Computed values

Q: What does DFT-r2SCAN give for a neutral lithium vacancy (V_{Li}) (site 1 of 2) in hexagonal LiO (Li-rich limit, 32-atom supercell)?
A: The formation energy E_f is 4.0 eV.

Q: What does rVV10 give for a neutral selenium-on-palladium antisite defect (Se_{Pd}) in orthorhombic PdSe₂ (Pd-rich limit, 24-atom supercell)?
A: The formation energy E_f is 2.2 eV.

Q: What does WC give for a neutral Ga interstitial in Ga3Al2NP4 in Cm (30-atom cell, from the pure elements) (remark: doubtful: it includes the strain energy of another functional's geometry)?
A: The formation energy E_f is 0.9 eV.

Q: What does DFT-PBE give for a neutral Mo vacancy (site 2 of 2) in MoN in P63/mmc (32-atom cell, N-rich) (remark: doubtful: it includes the strain energy of another functional's geometry)?
A: The formation energy E_f is -1.2 eV.

Task: estimate the PBE+D3 result for a neutral oxygen vacancy (V_{O}) in Sb₂OTe₂ in #12 (pure-element reservoirs, 30-atom supercell).
Answer: formation energy E_f 3.0 eV

Task: estimate the DFT (LDA) result for a neutral gallium vacancy (V_{Ga}) (next to 1 N and 3 P) in AlGaNP in #156 (-1% biaxial strain in the (0001) plane of the ordered structure, 32-atom supercell, referenced to the pure elements) (remark: doubtful).
Answer: formation energy E_f 0.0 eV

Task: estimate the DFT-PBEsol result for a neutral aluminum vacancy (V_{Al}) (6-fold site) in AlGaO₃ in #160 (pure-element reservoirs, 40-atom supercell).
Answer: formation energy E_f 11.1 eV

Q: What does DFT-PBEsol give for a neutral S vacancy (next to 3 Ta) in TaMoS4 in P-6m2 (24-atom cell, from the pure elements) (remark: doubtful: it includes the strain energy of another functional's geometry)?
A: The formation energy E_f is 3.0 eV.

Task: estimate the DFT-PBEsol result for a neutral lithium interstitial (Liᵢ) in Ga₆N₅P in #156 (pure-element reservoirs, 36-atom supercell).
Answer: formation energy E_f 1.2 eV

Task: estimate the DFT-r2SCAN result for a neutral nitrogen interstitial (Nᵢ) in TiHfN in #31 (pure-element reservoirs, 24-atom supercell) (remark: doubtful: it includes the strain energy of another functional's geometry).
Answer: formation energy E_f -3.1 eV

Task: estimate the RPBE result for a neutral magnesium vacancy (V_{Mg}) (site 2 of 2) in ordered MgZr₀.₅Ti₀.₅S₃ in #146 (pure-element reservoirs, 40-atom supercell) (remark: doubtful: it includes the strain energy of another functional's geometry).
Answer: formation energy E_f 4.5 eV

Task: estimate the PET-OMat-S (machine-learned potential) result for a neutral phosphorus-on-gallium antisite defect (P_{Ga}) in ordered In₀.₇₅Ga₀.₂₅P₀.₇₅As₀.₂₅ in #160 (pure-element reservoirs, 32-atom supercell).
Answer: formation energy E_f 2.0 eV

Task: estimate the DFT-PBEsol result for a neutral C vacancy (next to 3 Hf and 3 Ta) in Hf2TaC3 in P-3m1 (24-atom cell, from the pure elements).
Answer: formation energy E_f 1.3 eV

Q: What does AM05 give for a neutral selenium vacancy (V_{Se}) in ordered HfS₁.₅Se₀.₅ in #156 (pure-element reservoirs, 24-atom supercell) (remark: doubtful: it includes the strain energy of another functional's geometry)?
A: The formation energy E_f is 3.6 eV.

Task: estimate the DFT-PBEsol result for a neutral gallium vacancy (V_{Ga}) (4-fold site) in Al₂Ga₂GeO₈ in #8 (pure-element reservoirs, 26-atom supercell).
Answer: formation energy E_f 9.5 eV

Task: estimate the MACE-MPA-0 (machine-learned potential) result for a neutral W-on-Mo antisite (site 1 of 3) in WMo3Se8 in Pmm2 (24-atom cell, from the pure elements) (remark: doubtful: it includes the strain energy of another functional's geometry).
Answer: formation energy E_f 0.4 eV

Q: What does DFT-PBEsol give for a neutral carbon vacancy (V_{C}) (site 2 of 3) in Sn₂Si₄C₃Ge₃ in #156 (pure-element reservoirs, 36-atom supercell)?
A: The formation energy E_f is -0.1 eV.

Q: What does MACE-MPA-0 (machine-learned potential) give for a neutral O vacancy (4-fold site) in ZnSiO3 in R32 (40-atom cell, from the pure elements)?
A: The formation energy E_f is 4.6 eV.

Task: estimate the DFT-PBEsol result for a neutral oxygen vacancy (V_{O}) (next to 2 Ru and 1 Ti) in Ru₃TiO₈ in #148 (pure-element reservoirs, 24-atom supercell).
Answer: formation energy E_f 3.5 eV

Q: What does DFT-PBEsol give for a neutral oxygen interstitial (Oᵢ) in AlInMgO₄ in #160 (pure-element reservoirs, 28-atom supercell)?
A: The formation energy E_f is 1.7 eV.

Task: estimate the DFT-PBEsol result for a neutral indium-on-aluminum antisite defect (In_{Al}) (site 1 of 3) in Al₃InN₃P in #8 (pure-element reservoirs, 24-atom supercell).
Answer: formation energy E_f 1.8 eV

Q: What does DFT-PBE give for a neutral oxygen interstitial (Oᵢ) in rhombohedral FeBiO₃ (pure-element reservoirs, 30-atom supercell)?
A: The formation energy E_f is 1.4 eV.

Q: What does MACE-MPA-0 (machine-learned potential) give for a neutral sulfur vacancy (V_{S}) in ordered InTe₀.₂₅Se₀.₅S₀.₂₅ in #160 (pure-element reservoirs, 32-atom supercell) (remark: doubtful: it includes the strain energy of another functional's geometry)?
A: The formation energy E_f is 2.0 eV.

Task: estimate the PET-MAD-S 1.6 (machine-learned potential) result for a neutral nitrogen vacancy (V_{N}) (site 3 of 4) in Sc₂YN₃ in #10 (pure-element reservoirs, 24-atom supercell).
Answer: formation energy E_f 4.3 eV